DFT results

[PBEsol] Si: the Si(001) surface with 2 As, 1 P and 1 H added, structure 864e29: energy relative to the starting structure = -2.45 eV